DFT (r2SCAN) predicts that Fe2Pt4SeS3 (Cm) has an average Pt-site bond length (10 nearest neighbors) of 2.799 Å.